Calculated properties

formula & space group & method & theoretical least direct gap [eV] & theoretical band gap with spin-orbit coupling [eV] & density [g/cm³] & energy above competing phases [meV/atom] \\
\hline
Al2SnTe & I-42d, no. 122 & HSE06+D3 & 1.67 & 1.41 & 4.30 & 109 \\
KLa2NbO6 & P21/c & HSE06 hybrid DFT & 5.27 & 5.24 & 5.32 & 84 \\